Computed values

Crystal; Symmetry; Theory; Electronic permittivity by r2SCAN
RbLuHfO4; Pmc21; r2SCAN meta-GGA; 3.85
YbBr2; Pnma; r2SCAN meta-GGA; 4.47
Tl2SCl6; Fm-3m; r2SCAN meta-GGA; 4.79
Cs2InGaBr6; Fm-3m; r2SCAN meta-GGA; 4.94
SbOCl5; R3; r2SCAN meta-GGA; 3.30
ThGe2O6; C2/m; r2SCAN meta-GGA; 3.86
Rb2Pt3Se4; Fmmm; r2SCAN meta-GGA; 6.50
MgTi2O2(AsO4)2; P21/c; r2SCAN meta-GGA; 3.73
Ba12Ho7AlO24; P-1; r2SCAN meta-GGA; 3.96
Ca3As4; Fdd2; r2SCAN meta-GGA; 11.49
cubic perovskite RbMgF3; -; r2SCAN meta-GGA; 2.16
Be(BF4)2; C2; r2SCAN meta-GGA; 1.67
GaAlGe2Te2; P-3m1; r2SCAN meta-GGA; 9.23
NaAu(CO3)2; Cmme; r2SCAN meta-GGA; 2.55
ordered K0.5Na0.5Cl; R-3m; r2SCAN meta-GGA; 2.37
Li4Cu2Se3; I4/mmm; r2SCAN meta-GGA; 5.64
RbAu3Se2; P-3m1; r2SCAN meta-GGA; 5.99
NaCuC2; P4/mmm; r2SCAN meta-GGA; 4.55
Ruddlesden–Popper Cs2SnI4; -; r2SCAN meta-GGA; 5.62
Rb2YBrF4; P4/mmm; r2SCAN meta-GGA; 2.48
LiScSe2; P42/mmc; r2SCAN meta-GGA; 7.38
MgBeSe2; I-42d; r2SCAN meta-GGA; 4.95
BaCuSF; Cmcm; r2SCAN meta-GGA; 4.69
K4SnSb2F14; P-1; r2SCAN meta-GGA; 2.24
Ba2SrCl6; P-3m1; r2SCAN meta-GGA; 2.81
SrBe3O4; P-62c; r2SCAN meta-GGA; 2.98
Na3As; P63/mmc; r2SCAN meta-GGA; 7.15
Pb2O(TeO3); C2/m; r2SCAN meta-GGA; 4.49
LiSrN; P42/mmc; r2SCAN meta-GGA; 5.85
LiCl·H2O; Cmcm; r2SCAN meta-GGA; 2.58
enargite-type Cu3PS4; -; r2SCAN meta-GGA; 8.70
LaRhS3; Pnma; r2SCAN meta-GGA; 12.59